Simulation summary

Na and In co-doped wurtzite ZnO (8.33% and 8.33% of cation sites, respectively), 0 GPa, Zn40Na4In4O48 quasirandom supercell, single configuration; PBEsol (remark: not checked against measurements; the gap is narrow, which makes responses unsure); static relative permittivity ε_r normal to c at constant strain 10.66; low-frequency dielectric constant for E ∥ c, clamped cell 11.65
In and Y co-doped wurtzite AlN (16.7% and 16.7% of cation sites, respectively), 0 GPa, Al32In8Y8N48 quasirandom supercell, single configuration; r²SCAN; static relative permittivity ε_r normal to c at constant strain 9.77; low-frequency dielectric constant for E ∥ c, clamped cell 11.77
Ca and Ti co-doped wurtzite Al0.67Sc0.33N (2.08% and 2.08% of cation sites, respectively), 0 GPa, Al30Sc16TiCaN48 quasirandom supercell, single configuration; PBEsol; static relative permittivity ε_r normal to c at constant strain 10.27; low-frequency dielectric constant for E ∥ c, clamped cell 14.52
wurtzite-structure GaN with 33.3% of its cation sites occupied by Lu, 0 GPa, Ga32Lu16N48 quasirandom supercell, single configuration; r²SCAN (remark: not checked against measurements); static relative permittivity ε_r normal to c at constant strain 10.51; low-frequency dielectric constant for E ∥ c, clamped cell 12.98
wurtzite ZnO with Mg on 16.7% of the cation sites, (0001) film at +3% biaxial strain, one quasi-random Zn40Mg8O48 cell; r2SCAN+rVV10 (remark: not checked against measurements); static relative permittivity ε_r normal to c at constant strain 8.43; low-frequency dielectric constant for E ∥ c, clamped cell 9.93
wurtzite ZnO with Ca on 41.7% of the cation sites, stress-free, one quasi-random Zn28Ca20O48 cell; HSE06 (remark: not checked against measurements); static relative permittivity ε_r normal to c at constant strain 8.20; low-frequency dielectric constant for E ∥ c, clamped cell 10.60
Mg and Zr co-doped wurtzite GaN (4.17% and 4.17% of cation sites, respectively), 0 GPa, Ga44Mg2Zr2N48 quasirandom supercell, single configuration; LDA (remark: not checked against measurements); static relative permittivity ε_r normal to c at constant strain 10.01; low-frequency dielectric constant for E ∥ c, clamped cell 11.33
wurtzite GaN with Zn on 18.8% of the cation sites and compensating vacancies on 6.25% of the N sites, stress-free, one quasi-random Ga39Zn9N45 cell; PBEsol (remark: not checked against measurements; the gap is narrow, which makes responses unsure); static relative permittivity ε_r normal to c at constant strain 10.48; low-frequency dielectric constant for E ∥ c, clamped cell 11.72
column-ordered wurtzite AlN with dopants occupying complete c-axis columns (Mg on 12.5% and Hf on 12.5% of all cation sites), unstrained Al36Mg6Hf6N48 supercell; LDA; static relative permittivity ε_r normal to c at constant strain 8.81; low-frequency dielectric constant for E ∥ c, clamped cell 12.31
w-Al0.67Sc0.33N:(Zn,O) with Zn substituting 2.08% of cations and O substituting 2.08% of anions, 0 GPa, Al31Sc16ZnN47O quasirandom supercell, single configuration; PBEsol; static relative permittivity ε_r normal to c at constant strain 9.98; low-frequency dielectric constant for E ∥ c, clamped cell 15.07
Zn and Zr co-doped wurtzite GaN (16.7% and 16.7% of cation sites, respectively), (0001) film, -2% biaxial strain, one Ga32Zn8Zr8N48 SQS; r2SCAN+rVV10 (remark: not checked against measurements); static relative permittivity ε_r normal to c at constant strain 10.98; low-frequency dielectric constant for E ∥ c, clamped cell 13.44
Mg and Mo co-doped wurtzite GaN (12.5% and 4.17% of cation sites, respectively), 0 GPa, Ga40Mg6Mo2N48 quasirandom supercell, single configuration; LDA (remark: not checked against measurements); static relative permittivity ε_r normal to c at constant strain 11.07; low-frequency dielectric constant for E ∥ c, clamped cell 13.01